Simulation summary

r2SCAN+U run on SnFeCaF6 [P42nm] finished: electric field gradient Vzz at Ca = -0.82 ×10²¹ V/m², ηQ(Ca) = 0.32, Ca quadrupolar coupling constant CQ (absolute value) = 0.805 MHz, highest zero-field quadrupole resonance frequency of the Ca nuclei = 0.171 MHz, electric field gradient Vzz at Fe = 13.3 ×10²¹ V/m², ηQ(Fe) = 0.29
HSE06 run on ZrYbRbF7 [Cmcm] finished: calculated band gap = 1.73 eV
r2SCAN+rVV10 run on HoCsGeSe3 [P21/m] finished: conduction-band effective mass = 0.44 m_e
r2SCAN run on SnAlAu3 [C2/m] finished: reflectivity (450 nm) = 66 %, reflectivity (550 nm) = 73 %, reflectivity (633 nm) = 75 %, reflectivity (650 nm) = 76 %
r2SCAN+rVV10 shifted to the HSE06 gap run on ordered Ba0.5Ca0.5As [P-62m] finished: no(589 nm) = 2.86, refractive index along the c axis at 589 nm = 4.12
r2SCAN+U+rVV10 run on Sn2MnBaF8 [P-1] finished: Ba 5p electron count per atom (filled states) = 5.9, band center ε_5p − E_VBM of occupied Ba states = -11.45 eV, Mn 3d electron count per atom (filled states) = 5.1, band center ε_3d − E_VBM of occupied Mn states = -2.18 eV, Sn 5s electron count per atom (filled states) = 1.7, band center ε_5s − E_VBM of occupied Sn states = -3.76 eV
r2SCAN + spin-orbit coupling run on C14H23NO2 [P-1] finished: spin-orbit-induced spin splitting in the valence band = 0.00 meV, coefficient α of the SOC-induced valence-band spin splitting = 0.00 eV Å, conduction band spin-splitting energy = 0.00 meV, k-linear conduction-band spin-splitting coefficient = 0.00 eV Å
r2SCAN run on V3GaO9 [C2/c] finished: electron DOS mass mde = 5.3 m_e, NC (300 K) = 3.1e+20 cm⁻³, CB1–CB2 separation = 0.06 eV, effective hole mass = 7.3 m_e, DOS effective mass m*_DOS (holes) = 8.0 m_e, effective DOS Nv (T = 300 K) = 5.7e+20 cm⁻³
r2SCAN run on Ga3Pd4Sc [R-3m] finished: bare intraband plasma frequency ħω_p = 5.56 eV, lowest unscreened intraband plasma energy over electric-field directions = 4.74 eV, energy of the lowest plasmon mode = 13.39 eV, plasmonic quality factor −ε1/ε2 at 633 nm = 0.19, solar-weighted absorptance of an optically thick sample = 38 %, visible light transmission (VLT) through a 10 nm film = 34 %
r2SCAN run on RhNi3Sr2Sb4 [P-4m2] finished: ωp = 3.79 eV, rms electron group velocity at EF = 4.23 ×10⁵ m/s, ρ·λ = 15.7 ×10⁻¹⁶ Ω m², smallest principal plasma frequency = 2.06 eV, ωp,max = 4.40 eV, product of resistivity and electron mean free path along the most favourable axis = 11.8 ×10⁻¹⁶ Ω m²
r2SCAN shifted to the HSE06 gap run on NbAmSr2O6 [P21/c] finished: n∞ = 2.07, optical dielectric constant = 4.29, refractive index at a wavelength of 589 nm = 2.16, Δn (long-wavelength limit) = 0.020, 589 nm birefringence = 0.029, Abbe no. = 11
r2SCAN run on Be2MgTeO6 [C2/c] finished: enthalpy of formation = -2.20 eV per atom